| compound | space group | case | functional | remark | result |
|---|---|---|---|---|---|
| MgAl2O4 spinel | Fd-3m | Nb on Mg's site | r2SCAN | may be far off, from a poor partition | niobium Bader net charge at a total defect charge of +3 2.79 e; niobium Bader net charge at a total defect charge of +2 2.42 e; niobium Bader net charge at a total defect charge of +1 1.99 e; niobium Bader net charge at a total defect charge of 0 1.45 e; niobium Bader net charge at a total defect charge of -2 0.56 e |
| As2Se3 | C2/m | Nb on As's site, on the 4i site with 6 Se neighbours at a mean 2.68 Å | r²SCAN+rVV10 | this charge state isn't settled | niobium Bader net charge at a total defect charge of 0 1.71 e |